## clean Mo(110), surface Mo atom (bonded to 10 Mo, and to Cl and Mo of the adsorbate; 0.1 Å above the adsorbate-free surface's top heavy atom) beside the adsorbed product of the step MoO2Cl* → MoO2* + Cl* (earlier: MoO2Cl2 dissociates at its bond to Cl), adsorption density 0.89 nm⁻²
PBEsol ΔSCF on r2SCAN+rVV10 geometries results
remark: its lab check passed, but had no case like this; the product may have lower forms
core-level Mo 3d5/2 binding energy (from the Fermi level, calibrated to one measured line): 227.84 eV
core-level Mo 3d5/2 binding-energy shift (relative to the substrate's own line): -0.06 eV